DFT results

Crystal, Space group, Functional, Result, lab value
rhombohedral Ag2F3 (silver fluoride), "R-3c, No. 167", r²SCAN, "near-Fermi-level density of states (DOS, window half-width ≈ 0.2 eV) 1.072 states/eV per atom", -
CdI2-type FeCl2, -, GGA-PBE, "near-Fermi-level density of states (DOS, window half-width ≈ 0.2 eV) 0.757 states/eV per atom; average Fermi velocity 1.612 10⁵ m/s; degree of spin polarisation around EF -100 %; maximum local spin moment 3.534 Bohr magnetons", "FeCl2 (R-3m): ordered moment = 4.2 μB (for Fe, 4.2 K)"